[r²SCAN with semicore states] amorphous In-Ga-Zn oxide (In:Ga:Zn = 3:1:2), O atom (bonded to 2 In and 1 Ga at 1.85 to 2.06 Å), defect-free, quenched sample 5 (remark: such values missed their lab check; a learned potential made the glass): ¹⁷O quadrupole coupling constant (C_Q) = 5.90 MHz
[HSE06 on r²SCAN geometries] low-density a-InGaZnO4 (ρ = 5.24 g/cm³), O atom (bonded to 2 In, 1 Ga and 1 Zn; 2.60 Å from the defect) at an O vacancy (charge +2; the missing O was bonded to 2 In and 2 Zn; nearest metals In at 2.4 Å, Zn at 2.4 Å, Zn at 2.5 Å, In at 2.7 Å and Ga at 3.4 Å) (remark: such values missed their lab check; a learned potential made the glass): ¹⁷O quadrupole coupling constant (C_Q) = -2.02 MHz
[HSE06 on r²SCAN geometries] amorphous indium zinc oxide with an atomic In:Zn ratio of 1:1, O atom (bonded to 4 In at 2.12 to 2.28 Å), sample 4, generated by quenching, no defect introduced (remark: such values missed their lab check; a learned potential made the glass): ¹⁷O quadrupole coupling constant (C_Q) = 1.53 MHz
[r²SCAN] a-In–Ga–Zn–O with cation ratio In:Ga:Zn = 10:1:1, O atom (of a hydroxyl; neighbours Ga at 1.89 Å (which has 5 O), In at 2.18 Å (5 O); H at 0.976 Å; 0.98 Å from the defect) at interstitial H (charge -1; as a hydroxyl; nearest metals Zn at 2.3 Å, Ga at 2.4 Å, In at 2.6 Å, In at 2.6 Å and In at 2.9 Å) (remark: such values missed their lab check; a learned potential made the glass; it may ionize in a larger cell; metals trap two of the electrons, and in HSE06 such forms are almost never as stable as charge +1; includes a lasting rearrangement of the glass; the sign means little, as η is near 1): ¹⁷O quadrupole coupling constant (C_Q) = 5.88 MHz, electric field gradient asymmetry parameter = 0.92